With HISS, we obtain for HfZr12Zn3 [P4/mmm] a density of states within about 0.4 eV of the Fermi energy of 0.759 states/eV per atom.

With DFT (PBEsol), we obtain for VNi2Ge [P21/m] (remark: without LO-TO splitting) a highest Γ-point phonon frequency of 317 cm-1.

Calculations on AgGaP2Se4S2 [C2] with HSE06+D3 yield a volumetric mass density of 4.454 g cm⁻³, an average nearest-neighbour interatomic distance of 2.221 Å, a unit-cell parameter a of 6.241 Å, a cell length b of 10.89 Å, a unit-cell parameter c of 7.086 Å and a β (conventional cell) of 106.3 degrees.

Calculations on As incorporated on the Te sublattice (As_Te) (next to 2 Bi, 3 K and 1 Sc) in K2ScBiTe4 [P2/m] (1/16 substitution) with DFT (r2SCAN) yield a ΔE_sub of 1.73 eV.

Calculations on N incorporated on the C sublattice (N_C) (site 6 of 6) in Ta2NbSi3C6 [P3m1] (1/24 substitution) with hybrid DFT (HSE06) yield a ΔE_sub of -1.26 eV.

With DFT (r2SCAN), we obtain for Cd incorporated on the Zn sublattice (Cd_Zn) in BaSr2Zn [C2/m] (1/8 substitution) a ΔE_sub of -0.33 eV.

With hybrid DFT (HSE06), we obtain for Ti incorporated on the vanadium sublattice (Ti_V) in A15 V3As (1/24 substitution) (remark: doubtful: it includes the strain energy of another functional's geometry) a ΔE_sub of 0.41 eV.

Calculations on vanadium incorporated on the Pt sublattice in Zr2PtS6 [P-3m1] (1/4 substitution) with HSE06+D3(BJ) (remark: doubtful: it includes the strain energy of another functional's geometry) yield a ΔE_sub of -0.57 eV.

Calculations on a (100)-oriented La2AlSi surface [P21/m] (5.8 Å thick layer) with DFT (PBEsol) yield an E_vac − EF of 3.39 eV.

With hybrid DFT (HSE06), we obtain for RuZn3 [I4/mmm] a density of states within about 0.2 eV of the Fermi energy of 0.318 states/eV per atom.

With DFT (r2SCAN), we obtain for ScPt2Zn [I-4m2] an average volume per atom of 15.8 Å3/atom.

Calculations on a neutral Ga vacancy (site 2 of 3) in Ga7P6As [R3] (28-atom cell, from the pure elements) with DFT (r2SCAN) yield a defect formation enthalpy ΔHf of 4.69 eV.

With hybrid DFT (HSE06), we obtain for a (100)-oriented InTaO4 surface [Cmmm] (10.1 Å thick layer) an ionization potential (IP) of 7.32 eV.

Calculations on ScZrRuIr [F-43m] with mBEEF yield a density of states within about 0.4 eV of the Fermi energy of 0.335 states/eV per atom.

Calculations on a (11-20)-oriented LaRhP surface [P63/mmc] (6.1 Å thick layer) with PET-OMat-S (machine-learned potential) yield a surface energy γ of 1.22 J/m2.

With r²SCAN+SOC, we obtain for a (001)-oriented TaNb2Mo3 surface [Pmma] (9.6 Å thick layer) an E_vac − EF of 3.80 eV.

With r²SCAN+D3(BJ), we obtain for Hf2Pt2Se5Te3 [Pm] a density of states within about 0.4 eV of the Fermi energy of 0.197 states/eV per atom.

Calculations on Ir2Rh [I4/mmm] with MS0 yield a calculated band gap Eg of 0.00 eV.

Calculations on a (11-20)-oriented Hf2CSb surface [R-3m] (8.5 Å thick layer) with hybrid DFT (HSE06) yield a density of states within about 0.2 eV of the Fermi energy of 0.335 states/eV per atom.

With hybrid DFT (HSE06), we obtain for a (010)-oriented Sr2Pd2Zn3 surface [C2/m] (10.3 Å thick layer) (remark: doubtful: it includes the strain energy of another functional's geometry) a surface energy γ of 0.85 J/m2.

With DFT (r2SCAN), we obtain for a (11-20)-oriented CaIn2Ge2 surface [P-3m1] (4.4 Å thick layer) a calculated minimum direct band gap of 0.558 eV.

Calculations on a (100)-oriented ZrNbNO3 surface [P21] (5.0 Å thick layer) with OFR2 yield an electron affinity of 4.29 eV.

With mBEEF, we obtain for Si incorporated on the P sublattice (Si_P) (site 1 of 8) in ordered In0.375Al0.625P [R3m] (1/24 substitution) (remark: doubtful: it includes the strain energy of another functional's geometry) a ΔE_sub of 2.28 eV.

Calculations on a neutral H vacancy (site 4 of 5) in KMgH9C2O10 [P-1] (46-atom cell) with r²SCAN+D3(BJ)-ATM yield a cell spin magnetic moment of 1 μB and a highest spin magnetic moment among all atomic sites of 0.425 μB.